Computed values

compound; space group; case; method; remark; result
interstitial O in amorphous In2O3; -; at a site where it rests at charge 0 as a peroxide ion, with O bonded to In at 2.13 Å, and O bonded to In at 2.11 Å, In at 2.17 Å; DFT-HSE06; "a learned potential made the glass; not checked against measurements, and a related check on crystals missed; a single hole may be bound too weakly; one site in one model; includes a lasting rearrangement of the glass"; "transition level ε(−/0) measured down from the CBM 0.13 eV; transition level ε(2−/−) measured down from the CBM 0.79 eV; transition level ε(−/0) measured from the VBM 1.92 eV; transition level ε(2−/−) measured from the VBM 1.25 eV"
surface reaction AlH(N(CH3)3)(ads) → Al(N(CH3)3)(ads) + H(ads) on Ru(0001); -; -; RPBE//rev-vdW-DF2; -; activation energy (Ea) relative to the adsorbed reactant state 0.09 eV
monoclinic HfO2; P21/c; Zr on Hf's site, charge -1, spin 1/2, about C1 symmetry, nucleus: Hf with 7 O at 2.07 to 2.25 Å, 3.32 Å from the atom with the most spin; PBEsol on HSE06 geometries; -; Voronoi atomic spin population ρ 0.087 electrons
intermediate in the gas-phase exchange of ligands between SnCl2 and Al(CH3)3 to give Sn(CH3)Cl and Al(CH3)2Cl; -; in the singlet state, with the new bonds and those yet to be cleaved; ωB97X-D3(BJ); -; "molar entropy at 298 K and 1 bar referenced to the isolated reactants -175.2 J/(mol K); Σq_Hirshfeld (atoms of reactant 1) 0.03 e"
gas-phase dissociation AsH(tBu) → As(tBu) + H; -; -; B2GP-PLYP-D3(BJ)//ωB97X-D3(BJ); not checked against measurements; ΔE_diss(0 K) 2.84 eV
Rh; Fm-3m, cubic; sheared along [001] on (110), cell otherwise free to relax; DFT-r2SCAN; "run without spin, though a magnetic state lies lower at the highest stress; past the first instability in r2SCAN"; relative volume change at 31.5% shear strain 9.0 %
F_O defect in a-In-Ga-Zn-O with a cation ratio of In:Ga:Zn = 1:1:4; -; on a fourfold-coordinated O site with Zn (1.87, 1.92, 1.93 Å) and In (2.24 Å) neighbors in the pristine host; HSE06 (relaxed in HSE06); "a learned potential made the glass; not checked against measurements; one site in one model"; transition level ε(−/+) measured down from the CBM -0.48 eV
amorphous In-Zn-O with In:Zn = 1:1; -; "In atom (bonded to 6 O; 3.90 Å from the defect) at an O vacancy holding one H (charge -1; as H on metal; the missing O was bonded to 4 In; nearest metals In at 1.9 Å, In at 2.1 Å, In at 2.3 Å, In at 2.6 Å and Zn at 3.1 Å)"; HSE06 on r2SCAN geometries; "such values missed their lab check, which had only other elements; a learned potential made the glass; it may ionize in a larger cell; metals trap two of the electrons, and in HSE06 such forms are almost never as stable as charge +1; the sign means little, as η is near 1"; ¹¹⁵In C_Q 152 MHz
a-Si3N4 with an areal density of 4.3 per nm² for NH2 and 4.3 per nm² for NH; -; reaction N-H* + Mo(MeCp)(CO)2(NO) → N-Mo(CO)2(NO)* + MeCpH (Mo(MeCp)(CO)2(NO) = dicarbonyl(methylcyclopentadienyl)(nitrosyl)molybdenum), supercell area of 1.16 nm²; rev-vdW-DF2//r2SCAN+rVV10; "r2SCAN+rVV10 missed its lab check on barriers; its edge-sharing tetrahedra may be unusually reactive; one patch of a glass that a learned potential made; the slab has a lower form"; "activation energy Ea referenced to the adsorbed state 1.49 eV; apparent barrier (transition state vs. separated reactants) 0.73 eV"
(000-1) surface of 4H-SiC with H adsorbed on the remaining sites; -; "reaction SiH2Cl* + H* → SiH2* + HCl(g) (elimination from an adsorbed fragment; the group's Cl leaves with the other site's H, and its Si atom bonds to that site) at two neighbouring top atoms (C-SiH2Cl and C-H), simulation cell of area 0.98 nm²"; r2SCAN+rVV10; not checked against measurements; "activation energy Ea 2.89 eV; reverse barrier from the adsorbed products 0.30 eV"
gas-phase reaction Co(thd)3 → Co(thd)2 + thd; -; thd: 2,2,6,6-tetramethyl-3,5-heptanedionato; ωB97M(2)//PBE0-D3(BJ); "not checked against measurements; the functionals disagree widely"; bond dissociation enthalpy at 298 K 298.0 kJ mol⁻¹
W(110), with half a layer of O in threefold hollows (2×1); -; reaction aniline → C6H6N* + H* (by C-H scission, on the surface's metal atoms), 1.13 nm² cell; r2SCAN+rVV10; -; "C–H separation at the saddle point for the bond that breaks 1.46 Å; lower bound on the imaginary frequency of the transition state 726 cm⁻¹; zero-point energy of the transition state less that of the separated reactants -0.09 eV"